First-principles data

1. RbLiCdSe₂ (I-4m2, no. 119): SevenNet-0 (machine-learned potential) lowest ω_opt(Γ) (< 0 if imaginary) 34.19 cm-1
2. NaTaO2 (P63/mmc): PBEsol lowest ω_opt(Γ) (< 0 if imaginary) 58.04 cm-1, relative permittivity εr (electronic contribution, averaged over directions) 7.383, directionally averaged long-wavelength refractive index 2.717
3. Co₂Pt₂Cu₃ (C2/m, no. 12): EAM (force field) lowest ω_opt(Γ) (< 0 if imaginary) 70.47 cm-1
4. Sr₂CaSnO (P4/mmm, no. 123): BLYP lowest ω_opt(Γ) (< 0 if imaginary) 69.55 cm-1
5. NaAu₃ZrTe₄ (P-42m, no. 111): PBEsol lowest ω_opt(Γ) (< 0 if imaginary) 19.68 cm-1
6. DyAgSe₂ (R-3m, no. 166): MACE-MPA-0 (machine-learned potential) lowest ω_opt(Γ) (< 0 if imaginary) 42.40 cm-1
7. In₆BAsP₂Sb₄ (Cm, no. 8): PET-MAD-S 1.6 (machine-learned potential) lowest ω_opt(Γ) (< 0 if imaginary) -111.6 cm-1
8. FePdAl₂ (P4/mmm, no. 123), on the lattice of FeNiAl2: EAM (force field) lowest ω_opt(Γ) (< 0 if imaginary) 145.8 cm-1